DFT results

We ran DFT (PBEsol) on a (110) slab of CrZn4 [No. 87] (4.2 Å thick layer) and found that its γ_surf is 1.16 J/m2.
When a (100) slab of CaAg2Ga [No. 62] (11.6 Å thick layer) is calculated with DFT (r2SCAN), the γ_surf is 0.94 J/m2.
When the (100) surface of BaAu2GaAl [I-4m2] (4.5 Å film) is calculated with PET-OMAD-S (machine-learned potential), the γ_surf is 0.83 J/m2.
When a (010) slab of SrSb2 [No. 11] (8.7 Å thick layer) is calculated with DFT (PBEsol), the γ_surf is 0.56 J/m2.